DFT results

When a Hᵢ center in 3C-SiC (3C polytype, charge 0, spin 1/2, about Cs symmetry, nucleus: C with 4 Si at 1.89 Å, 6.11 Å from the atom with the most spin, mean of 3 alike) is calculated with r2SCAN on HSE06 geometries (remark: this charge is never the stable one; the cell is far too small for this state; in a test radical the isotropic part was over 25% off the all-electron value), the ¹³C Fermi contact term a is 11.5 MHz and the ¹³C anisotropic hyperfine parameter b (A∥ = a + 2b) is 0.02 MHz.